crystal, space group, case, functional, remark, result
gas-phase reaction NH2Br → NH2 + Br, -, -, a collision-limit estimate on r2SCAN-D4//PBE0-D3(BJ), not checked against measurements, log10 of an upper bound on the high-pressure rate constant in s⁻¹ (200 °C) -6.2; log10 of an upper bound on the high-pressure rate constant in s⁻¹ (300 °C) -2.3; log10 of an upper bound on the high-pressure rate constant in s⁻¹ (400 °C) 0.5
bixbyite In2O3, Ia-3, "Zn on In's site, in its lowest form at each charge", DD-r2SCAN, not checked against measurements, "relaxation volume (charge -1, Fermi level at the valence band top) -3.3 Å³; relaxation volume (charge -1, Fermi level at the conduction band bottom) -8.9 Å³; slope of the formation energy with tensile biaxial strain in the (001) plane (charge -1, Fermi level at the valence band top) 37 meV/%; slope of the formation energy with tensile strain under uniaxial stress along [110] (charge -1, Fermi level at the valence band top, minimum over orientations) 8 meV/%; slope of the formation energy with tensile strain under uniaxial stress along [110] (charge -1, Fermi level at the valence band top, maximum over orientations) 18 meV/%"
Pca2₁ HfO2 with Sc on 3.12% and Ta on 3.12% of the cation sites, -, "stress-free, one Hf30ScTaO64 SQS, most favourable unconstrained ferroelectric reversal path identified in a cell of 32 f.u.", PBEsol, not checked against measurements, switching barrier 57.7 meV per formula unit
O diffusion along the coincidence interface of Rh(111) with Al-terminated α-Al2O3(0001), -, "matched at 3:1 surface cells, rotated by 30°, Al2O3 strained by -2.2% and -2.2%", PBEsol, the same calculation in r2SCAN missed its lab check; an idealized interface; the cell's two interfaces act on each other across the thin layer, energy of the substitutional O above the most stable state of O there 0.04 eV; energy of the interstitial O above the most stable state of O there 0.00 eV
InP, F-43m, "As on P's site at the intrinsic stacking fault on (111), charge 0", r2SCAN (VASP), not checked against measurements; no larger than its uncertainty, "change in the fault energy per 1% of sites (of the P sites, estimated for a dilute random solution) 0.1 mJ/m²"
MoO(CH2CHCHCH2)(ads) → MoO(ads) + CH2CHCHCH2(ads) on Mo(110), -, -, r2SCAN+rVV10//rev-vdW-DF2, "this method puts whole depositions too far uphill; close to its periodic image, so may depend on the cell's size", reaction energy (each species adsorbed separately) 0.53 eV
Cu3Al, Pmmn, "v_Cu, 4e Cu sublattice, a axis shorter than b axis", RPBE + dilute-defect thermodynamics, not checked against measurements, effective formation energy at low temperature (stoichiometric crystal) 0.92 eV
gaseous ZnEt2(thf), -, name: diethyl(tetrahydrofuran)zinc, ωB97M-V without VV10//ωB97X-D3(BJ), -, dipole moment 3.37 D
Cl-terminated Si(001)-(2×1) with rebonded SB steps, -, "reaction H2(g) + Cl* → H* + HCl(g) (exchange with a surface group; the two bonds swap partners) at a surface Si atom that is rebonded to a step, 4.73 nm² simulation cell", transition-state theory on RPBE//r2SCAN+rVV10, not checked against measurements, "log10 of the rate of crossing the barrier in s⁻¹ (from the gas at 1 Torr, per free site, 400 °C) -13.1; log10 of the rate of crossing the barrier in s⁻¹ (from the gas at 1 Torr, per free site, 600 °C) -9.1; log10 of the rate of crossing the barrier in s⁻¹ (from the gas at 1 Torr, per free site, 800 °C) -6.5; log10 of the rate of crossing the barrier in s⁻¹ (from the gas at 1 Torr, per free site, 1000 °C) -4.8"
amorphous In-Ga-Zn oxide (In:Ga:Zn = 2:1:2), -, "In atom (bonded to 6 O; 3.11 Å from the defect) at interstitial H (charge +1; as a hydroxyl; nearest metals Zn at 2.4 Å, Zn at 2.5 Å, In at 2.8 Å, Ga at 3.0 Å and In at 3.1 Å)", HSE06 on r2SCAN geometries, "such values missed their lab check, which had only other elements; a learned potential made the glass", quadrupole coupling C_Q of ¹¹⁵In 103 MHz
amorphous porous organosilicate (SiCOH) with a 2:3 molar ratio of methyl groups to silicon (Si27C18O45H54 structural model), -, "one N2 molecule, single-cell bottleneck, center-to-nearest-atom distance 2.56 Å in the pristine glass, closest approach 2.81 Å between N and H, evaluated at the transition state", r2SCAN+rVV10, "the glass is a bond-switching model; a lower path may be missing; the top is approximate, as no saddle converged", harmonic wavenumber of the guest with the glass held still (highest mode) 2500 cm-1; harmonic wavenumber of the guest with the glass held still (2nd highest mode) 80 cm-1; harmonic wavenumber of the guest with the glass held still (3rd highest mode) 80 cm-1; harmonic wavenumber of the guest with the glass held still (4th highest mode) 70 cm-1; harmonic wavenumber of the guest with the glass held still (5th highest mode) 40 cm-1
monoclinic HfO2, -, "nearest-neighbor H_i–N_i pair, total magnetic moment 1 μB for q = +3 and 0 μB for q = +2, metastable configuration at q = +2", HISS, "the pair isn't bound at some charges; other motions may carry the capture; such barriers missed their lab check, and real ones can be far lower", Marcus capture barrier (electron capture at charge +3) 0.52 eV
ring fragment cyclo[CH2CH2CH2CH2CH2] adsorbed on the Si-terminated Mo3Si(110) facet, -, -, rev-vdW-DF2, -, zero-point energy change on adsorption -0.01 eV; net Bader charge on the adsorbate -0.04 e; work function change on adsorption (one adsorbate per 1.35 nm²) -0.26 eV; highest harmonic wavenumber of the adsorbate 3001 cm-1
intermediate in the gas-phase ligand-exchange reaction TiCl4 + BH3 → TiHCl3 + BH2Cl, -, "total spin 0, having both the existing and the new bonds", ωB97X-D3(BJ), -, entropy at 298 K and 1 bar relative to the separated reactants -139.2 J/(mol K); Ti-B distance (additional bond between the two reactants) 2.23 Å; Ti-B Mayer bond order (additional bond between the two reactants) 0.45; Ti-H distance (additional bond between the two reactants) 1.98 Å; Ti-H Mayer bond order (additional bond between the two reactants) 0.26; total Hirshfeld charge on the first reactant's atoms 0.08 e
cyclo[C(CH)CHCHCHCH]* → cyclo[C(C)CHCHCHCH]* + H* on Ir(211), -, -, harmonic transition-state theory on optB88-vdW//rev-vdW-DF2, the same calculation in rev-vdW-DF2 missed its lab check on barriers, "log10 of the forward rate constant in s⁻¹ (200 °C) 9.1; log10 of the forward rate constant in s⁻¹ (300 °C) 9.8; log10 of the forward rate constant in s⁻¹ (400 °C) 10.4; log10 of the backward rate constant in s⁻¹ (300 °C, per site at unit coverages) 5.1"
CH3CCH adsorbate on γ-phase TiAl(110) with Al termination, -, -, rev-vdW-DF2, -, shortest bond from adsorbate C to surface Al 2.07 Å; shortest bond from adsorbate C to surface Ti 2.19 Å; longest C-H bond length within the adsorbate 1.11 Å; longest C-C bond length within the adsorbate 1.52 Å